First-principles data

In experiments on PdS2 (Pbca), the density is 4.75 g/cm³. According to r2SCAN+rVV10, orthorhombic PdS2 has an energy above the hull (EAH) of 0.0 meV per atom, a cohesive energy per atom of 3.88 eV per atom and a ρ of 4.95 g/cm3.

At the r2SCAN+rVV10 level, RbDyGe2I8 [P-1] (remark: 4f levels left out) shows an energy above the hull (EAH) of 84 meV per atom and a ρ of 4.82 g/cm3.